Q: What does PBEsol give for a CuInP2S6-type monolayer of CuInP2Se6 in its polar form (the polar form is taken with its dipole pointing up, doped by two symmetric gates, carriers at 300 K, atoms held fixed, steps are vacuum above minus below, each extrapolated to the plane midway between the outermost atoms) (remark: not checked against measurements)?
A: The out-of-plane potential step at hole sheet concentration ps = 10×10¹³ cm⁻² is 352.7 mV, the out-of-plane potential step at hole sheet concentration ps = 3×10¹³ cm⁻² is 344.3 mV, the out-of-plane potential step at hole sheet concentration ps = 1×10¹³ cm⁻² is 327.8 mV, the electrostatic potential difference across the undoped stack is 316.0 mV, the ΔV at ne = 1×10¹³ cm⁻² is 313.3 mV and the ΔV at ne = 3×10¹³ cm⁻² is 309.4 mV.

Task: estimate the PBEsol with spin-orbit coupling result for an α-In2Se3-type monolayer of Ga2S3 in its polar form (the polar form is taken with its fourfold metal below and sixfold above, doped by two symmetric gates, carriers at 300 K, atoms held fixed, steps are vacuum above minus below, each extrapolated to the plane midway between the outermost atoms) (remark: not checked against measurements).
Answer: out-of-plane potential step at hole sheet concentration ps = 10×10¹³ cm⁻² -1223.6 mV, out-of-plane potential step at hole sheet concentration ps = 3×10¹³ cm⁻² -1404.0 mV, out-of-plane potential step at hole sheet concentration ps = 1×10¹³ cm⁻² -1453.4 mV, electrostatic potential difference across the undoped stack -1477.7 mV, ΔV at ne = 1×10¹³ cm⁻² -1471.8 mV and ΔV at ne = 3×10¹³ cm⁻² -1461.8 mV